First-principles data

gas-phase abstraction Co(acac)2 + H → Co(CH3C(O)CHC(CH2)O)(acac) + H2, acac: acetylacetonate by ωB97X-D3(BJ) → reaction entropy at 298 K and 1 bar 19.8 J/(mol K), zero-point contribution to the reaction enthalpy -8.4 kJ/mol
gas-phase reaction Ru(chd)(CO)2 + HOSiH2OSiH2OH → RuH(OSiH2OSiH2OH)(chd)(CO)2, second reactant: a molecular model of a pair of neighbouring silanols; surface modeled: silica; chd: 1,3-cyclohexadiene by ωB97X-D3(BJ) (remark: the new group bends back onto the metal, which a surface may not allow) → reaction entropy at 298 K and 1 bar -204.6 J/(mol K), zero-point contribution to the reaction enthalpy 2.0 kJ/mol
the gas-phase abstraction ZrF4 + H → ZrF3 + HF by ωB97X-D3(BJ) → reaction entropy at 298 K and 1 bar 50.2 J/(mol K), zero-point contribution to the reaction enthalpy 17.0 kJ/mol
the gas-phase ligand exchange IrF6 + BCl3 → IrClF5 + BCl2F by ωB97X-D3(BJ) → reaction entropy at 298 K and 1 bar 24.8 J/(mol K), zero-point contribution to the reaction enthalpy 0.6 kJ/mol
gas-phase abstraction Ru(EtCp)(dmpd) + OH → Ru(cyclo[C(CH2CH2)CHCHCHCH])(dmpd) + H2O, dmpd: 2,4-dimethylpentadienyl by ωB97X-D3(BJ) → reaction entropy at 298 K and 1 bar 1.2 J/(mol K), zero-point contribution to the reaction enthalpy -0.7 kJ/mol
vapor-phase conversion of Ru(CO)3 into RuH(OH)(CO)3 via H2O oxidative addition by ωB97X-D3(BJ) → reaction entropy at 298 K and 1 bar -149.4 J/(mol K), zero-point contribution to the reaction enthalpy 5.1 kJ/mol
gas-phase reaction Hf(CH3O)3Cp + cyclo[OSiH2OSiH2] → Hf(OSiH2OSiH2OCH3)(CH3O)2Cp, second reactant: a molecular model of a siloxane ring of two Si; surface modeled: silica by ωB97X-D3(BJ) → reaction entropy at 298 K and 1 bar -181.4 J/(mol K), zero-point contribution to the reaction enthalpy 8.5 kJ/mol
vapor-phase conversion of MoBr4 into MoH(SiH3)Br4 via SiH4 oxidative addition by ωB97X-D3(BJ) (remark: a species has a lower, rearranged form) → reaction entropy at 298 K and 1 bar -137.0 J/(mol K), zero-point contribution to the reaction enthalpy 9.5 kJ/mol
gas-phase reaction Hf(CH3)2Cp2 + SiH(OSiH3)3 → HfH(CH3)Cp2 + Si(CH3)(OSiH3)3, second reactant: a molecular model of a hydride; surface modeled: silica by ωB97X-D3(BJ) → reaction entropy at 298 K and 1 bar 6.6 J/(mol K), zero-point contribution to the reaction enthalpy -1.7 kJ/mol
gas-phase oxidative addition Ru(Me-amd)2(CO) + H2 → RuH2(Me-amd)2(CO), Me-amd: N,N'-dimethylacetamidinate by ωB97X-D3(BJ) (remark: a species has a lower, rearranged form) → reaction entropy at 298 K and 1 bar -123.1 J/(mol K), zero-point contribution to the reaction enthalpy 17.3 kJ/mol
homogeneous gas-phase protolytic reaction between SiH(CH3)3 and HCl producing SiHCl(CH3)2 and CH4 by ωB97X-D3(BJ) → reaction entropy at 298 K and 1 bar 3.8 J/(mol K), zero-point contribution to the reaction enthalpy 8.0 kJ/mol